Crystal, Symmetry, Theory, Result
Cs3Li2Br5, Imm2, r2SCAN+rVV10, electron effective mass along the a axis 0.34 m_e; conduction-band effective mass along c 0.35 m_e; b-axis electron effective mass 0.35 m_e
Ra2Sr2Sb2O, "I4/mmm, tetragonal", r2SCAN+rVV10, in-plane (ab) electron effective mass 0.18 m_e; conduction-band effective mass along c 0.95 m_e
KCrVBr6 (potassium chromium vanadium bromide), "P-31c, trigonal", r2SCAN+U+rVV10, in-plane (ab) electron effective mass 15 m_e; conduction-band effective mass along c 14 m_e
In2SnTe4 (indium tin telluride), "P-42m, tetragonal", r2SCAN+rVV10, in-plane (ab) electron effective mass 0.41 m_e; conduction-band effective mass along c 0.27 m_e
Ag3CuS2 (silver copper sulfide), "P1, triclinic", DFT (r2SCAN), CB effective mass m_e* at 15° from the a* direction 0.26 m_e; effective electron mass at 11° to the [011] direction 0.31 m_e; effective electron mass at 15° to the [01−1] direction 0.52 m_e
HgNiOsO6 (mercury nickel osmium oxide), "P312, trigonal", r2SCAN+U, in-plane (ab) electron effective mass 1.6 m_e; conduction-band effective mass along c 0.50 m_e
VF3 (vanadium fluoride), "I41/a, tetragonal", r2SCAN+U, in-plane (ab) electron effective mass 5.2 m_e; conduction-band effective mass along c 8.6 m_e
ZnBe2Se3 (zinc beryllium selenide), "Cc, monoclinic", DFT (r2SCAN), b-axis electron effective mass 0.28 m_e; CB effective mass m_e* at 35° from the a* direction 0.33 m_e; electron effective mass along a direction 35° from [001] 0.80 m_e
CsFeP2O7, "P21/c, monoclinic", r2SCAN+U, conduction-band effective mass along c 11 m_e
Ga2Al2As2O9, "Pbam, orthorhombic", DFT (r2SCAN), electron effective mass along the a axis 0.57 m_e; conduction-band effective mass along c 0.75 m_e; b-axis electron effective mass 1.5 m_e
Sr2CoRhO5 (strontium cobalt rhodium oxide), "Cmc21, orthorhombic", r2SCAN+U, b-axis electron effective mass 4.3 m_e; conduction-band effective mass along c 14 m_e; electron effective mass along the a axis 29 m_e
Ba3BP3O12, Ibca, DFT (r2SCAN), electron effective mass along the a axis 0.51 m_e; conduction-band effective mass along c 0.52 m_e; b-axis electron effective mass 0.57 m_e
BaGa2GeSe6, "P1, triclinic", r2SCAN+rVV10, electron effective mass at 17° from the normal to the ab plane 0.47 m_e; effective electron mass at 20° to the [110] direction 1.2 m_e; effective electron mass at 13° to the [1−10] direction 3.3 m_e
BaCo2Sn2O7 (barium cobalt tin oxide), "C2/m, monoclinic", r2SCAN+U, electron effective mass along the a axis 0.28 m_e; b-axis electron effective mass 0.28 m_e; m_e* (⊥ ab) 0.37 m_e
Tl3La3ZrS8 (thallium lanthanum zirconium sulfide), "R-3m, rhombohedral", r2SCAN+rVV10, in-plane (ab) electron effective mass 0.63 m_e; conduction-band effective mass along c 6.3 m_e
KLiCe2Se4, Cmcm, r2SCAN+rVV10, electron effective mass along the a axis 0.61 m_e; b-axis electron effective mass 0.95 m_e; conduction-band effective mass along c 4.0 m_e
BaAg2SiTe2S2, "C2, monoclinic", r2SCAN+rVV10, CB effective mass m_e* at 8° from the a* direction 0.37 m_e; electron effective mass along a direction 8° from [001] 0.55 m_e; b-axis electron effective mass 0.56 m_e
HgBr2 (mercury bromide), "Cmc21, orthorhombic", r2SCAN+rVV10, conduction-band effective mass along c 0.33 m_e; b-axis electron effective mass 0.36 m_e; electron effective mass along the a axis 0.53 m_e
GeSeBr, "C2/m, monoclinic", r2SCAN+rVV10, b-axis electron effective mass 0.19 m_e; electron m* at 4° relative to the a axis 1.0 m_e; electron effective mass at 4° from the normal to the ab plane 4.8 m_e
Li4CrVO6 (lithium chromium vanadium oxide), "C2, monoclinic", r2SCAN+U, effective electron mass at 6° to the [101] direction 6.7 m_e; effective electron mass at 6° to the [10−1] direction 9.6 m_e; b-axis electron effective mass 19 m_e
Eu2CuO4 (europium copper oxide), "I4/mmm, tetragonal", DFT (r2SCAN), in-plane (ab) electron effective mass 0.60 m_e
CaSnF6 (calcium tin fluoride), "R-3, rhombohedral", DFT (r2SCAN), in-plane (ab) electron effective mass 0.77 m_e; conduction-band effective mass along c 0.75 m_e
KTaP2O6(P2O7), "P212121, orthorhombic", DFT (r2SCAN), b-axis electron effective mass 4.1 m_e; electron effective mass along the a axis 13 m_e
UH8C14O6, "C2/m, monoclinic", r2SCAN+rVV10, b-axis electron effective mass 16 m_e; conduction-band effective mass along c 21 m_e